We ran BLYP on InBa₃O [Pm3̄m] and found that its density of states within about 0.2 eV of the Fermi energy is 1.005 states/eV per atom.

When Ir₂WTi₃ [P4/mmm] is calculated with PBEsol+SOC, the density of states within about 0.2 eV of the Fermi energy is 0.722 states/eV per atom.

When B₄N₃As [P3m1] (under biaxial strain of +2.4% in the (0001) plane) is calculated with DFT-PBEsol, the density of states within about 0.2 eV of the Fermi energy is 0.163 states/eV per atom, the strain energy is 6.758 meV per atom and the direction-averaged in-plane stress σip (positive for tension) is 8.997 GPa.

We ran r2SCAN+rVV10 on CuRh₂Mg₃ [Cmmm] and found that its density of states within about 0.2 eV of the Fermi energy is 0.212 states/eV per atom.

When MAX-phase niobium gallium carbide (under biaxial strain of +1.5% in the (0001) plane) is calculated with r2SCAN+D3(BJ)-ATM+SOC, the density of states within about 0.2 eV of the Fermi energy is 0.434 states/eV per atom, the strain energy is 5.724 meV per atom and the direction-averaged in-plane stress σip (positive for tension) is 4.027 GPa.

We ran HSE03 on Ir₂LaB₂N [I4/mmm] (under uniaxial strain of +0.8% in the [001] direction) and found that its density of states within about 0.2 eV of the Fermi energy is 0.119 states/eV per atom, its strain energy is 0.598 meV per atom and its tension-positive uniaxial stress is 2.081 GPa.

When ordered InAs₀.₂₅P₀.₇₅ [Pm3̄m] (uniaxially strained by +2% along [110], zero transverse strain) is calculated with DFT-HSE06 (remark: doubtful: the k-mesh, or the interpolation on it, may be too coarse), the density of states within about 0.2 eV of the Fermi energy is 0.364 states/eV per atom.

When Ni₃Nb₂Mg [P4/mmm] (lattice fixed to that of MgNb₂Ir₃) is calculated with DFT (LDA), the density of states within about 0.2 eV of the Fermi energy is 1.103 states/eV per atom.

We ran DFT (LDA) on ordered Ti₀.₅Zr₁.₅Ga [Fmm2] and found that its density of states within about 0.2 eV of the Fermi energy is 1.031 states/eV per atom.

We ran rMS-RPBEl on ZrSc₄Ag [P4/mmm] (lattice fixed to that of MgSc₄Zr) and found that its density of states within about 0.2 eV of the Fermi energy is 1.437 states/eV per atom.

When Rh₂Mg [Fd3̄m] is calculated with OFR2, the density of states within about 0.2 eV of the Fermi energy is 1.034 states/eV per atom.

We ran TPSS on Mo₅Sc [P4/mmm] and found that its density of states within about 0.2 eV of the Fermi energy is 0.765 states/eV per atom.